Am2(CO3)2(C2O4)·2H2O in Amm2 | r2SCAN meta-GGA | volume 13.8 A^3/atom
NiCu3 in Cmmm | r2SCAN meta-GGA | magnetic moment per atom 0.08 μ_B/atom